Calculated properties

Sn on Sb's site in GaAlSb2 (P-4m2) (an ordered alloy) was studied in DD-RSH-CAM, where its distance from the Sn atom to its nearest neighbour, Al (charge 0) equals 2.62 Å and its displacement of the Sn atom from the lattice site (charge 0) equals 0.06 Å.
Within HSE06 (partly with r2SCAN force constants) + T-matrix and Boltzmann transport, the Cd$_{\mathrm{Si}}$ defect in zincblende Ge$_{0.5}$Si$_{0.5}$ (F-43m, #216) (ordered approximant, net defect charge -2 e, e-ph scattering omitted) (remark: the same calculation in r2SCAN missed its lab check on dopants that give free carriers; the real, disordered material conducts heat much less well) is found to have a threshold defect concentration (lowering the lattice thermal conductivity at 300 K by 10%) of 9.4e+17 cm⁻³ and a threshold defect concentration (lowering the lattice thermal conductivity at 300 K by 50%) of 2.9e+19 cm⁻³.
Within r²SCAN, an N vacancy decorated with 2 F atoms in the interfacial region of Si$_{3}$N$_{4}$ on the polar faces of Al$_{0.25}$Ga$_{0.75}$N (a-Si$_{3}$N$_{4}$, 1.2 Å from interface 1 on metal-polar Al$_{0.25}$Ga$_{0.75}$N(0001)) (remark: one site in one model; shallow levels aren't counted) is found to have a stable charge across the gap of Al0.25Ga0.75N of 1 e.
C on Si's site next to S on O's site in α-quartz SiO2 (P3221) (charge +1, spin 1/2, about C1 symmetry, nucleus: O with 2 Si at 1.61 Å, 3.17 Å from the atom with the most spin) was studied in HSE, where its net p spin on the atom (in its PAW sphere) equals 0.010 electrons.
Within r2SCAN+rVV10, the reaction TiCl3* → TiCl2* + Cl* (further dissociation; following TiCl4 → TiCl3* + Cl*; the grafted Ti is bonded to three Pt of the surface) on uncovered Pt(111) surface (slab model with a 1.07 nm² lateral cell) (remark: its electronic state is in doubt; the saddle covers only part of the step; the saddle may be that of another motion) is found to have a Bader charge of the reacting Ti atom at the transition state of 1.80 e and a Bader charge of the reacting Cl atom at the transition state of -0.38 e.
Within r2SCAN on r2SCAN+rVV10 geometries, a surface O atom (bonded to Ti, and to Ti of the adsorbate; level with the adsorbate-free surface's top heavy atom) beside the adsorbed product of the step O-H* + TiF4 → O-TiF3* + HF on hydroxylated anatase TiO2(001), with 4.7 terminal OH per nm² (coverage 0.78 per nm²) (remark: the real surface's full reconstruction is left out; the product may have lower forms) is found to have a Bader charge of O (ground state) of -1.07 e and a Bader charge of O (with the core hole, counting its charge) of -0.68 e.
Ga on Mg's site next to a vacancy of O in MgO (Fm-3m) (in its lowest form at each charge) was studied in HSE (remark: not checked against measurements), where its relaxation volume (charge +1, Fermi level at the valence band top) equals 1.2 Å³, its relaxation volume (charge +1, Fermi level at the conduction band bottom) equals 11.5 Å³, its slope of the formation energy with tensile biaxial strain in the (001) plane (charge +1, Fermi level at the valence band top, minimum over orientations) equals -55 meV/%, its slope of the formation energy with tensile biaxial strain in the (001) plane (charge +1, Fermi level at the valence band top, maximum over orientations) equals 2 meV/%, its slope of the formation energy with tensile strain under uniaxial stress along [110] (charge +1, Fermi level at the valence band top, minimum over orientations) equals -26 meV/% and its slope of the formation energy with tensile strain under uniaxial stress along [110] (charge +1, Fermi level at the valence band top, maximum over orientations) equals 1 meV/%.
The N$_{\mathrm{i}}$ defect in ZnGaInO$_{4}$ (P2/m, #10) (Ga and Zn ordered in rows, charge 0, spin 1/2, about Cs symmetry, nucleus: Zn with 4 O at 1.96 to 1.99 Å, 3.22 Å from the atom with the most spin, mean of 2 alike) was studied in HSE (remark: the isotropic part lacks core polarization), where its principal ⁶⁷Zn hyperfine value (smallest in size) equals -0.19 MHz, its principal ⁶⁷Zn hyperfine value (middle in size) equals -0.57 MHz and its principal ⁶⁷Zn hyperfine value (largest in size) equals -0.71 MHz.
Within r2SCAN on a learned potential's geometries, one additional O atom incorporated in an amorphous W$_{39}$Si$_{23}$N$_{38}$ matrix (average over simulation cells) (remark: a lower path may have been missed; a learned potential made the glass) is found to have a mean hop length along the easiest endless path of 1.4 Å.
Within r2SCAN+rVV10, the reaction Zn-O + H2 → Zn-H + H-O of one molecule with one Zn-O bond in amorphous phase of Zn$_{2}$SiO$_{4}$ (one site picked for a low TS, d(Zn–O) = 3.4 Å, CN(attacked Zn) = 3 O, CN(leaving O) = 1 Si + 1 Zn, angles to the bond at O = 107°, 120°) (remark: a learned potential made the glass; other bonds change too; reducing the cations instead may be far more favourable; the attacked bond doesn't fully break; counted from a lower form of the glass) is found to have a zero-point correction to the transition-state energy (relative to the free gas and the empty glass) of 0.11 eV and a zero-point correction to the reaction energy (from the free gas and the empty glass) of 0.19 eV.
Within harmonic transition-state theory on r2SCAN+rVV10//rev-vdW-DF2, IrCl(CO)$_{3}$* + H* → Ir(CO)$_{3}$* + HCl* on Al/Ir-terminated IrAl(110) with 7.8 H/nm² precoverage (slab area 1.02 × 10⁻¹⁴ cm² per cell) (remark: the same calculation in rev-vdW-DF2 missed its lab check on clean surfaces' barriers; a bond is so stretched that an adsorbate may be little more than its pieces; an adsorbed state may be short-lived; the layer rearranges into a higher form than its reference, and a lower one may exist; may be too fast, as any rise to the separated fragments isn't counted) is found to have a log10 of the forward rate constant in s⁻¹ (200 °C, per site at unit coverages) of -3.8, a log10 of the forward rate constant in s⁻¹ (300 °C, per site at unit coverages) of -1.0 and a log10 of the forward rate constant in s⁻¹ (400 °C, per site at unit coverages) of 1.0.
Within RPBE//rev-vdW-DF2, CH$_{3}$OH(ads) on Ru(0001) with an initial acetylacetonate coverage of 2.5 per nm² (1.59 nm² cell, acac: acetylacetonate) (remark: the same calculation in rev-vdW-DF2 missed its lab check on clean surfaces) is found to have an adsorption energy (negative if bound) of 0.50 eV.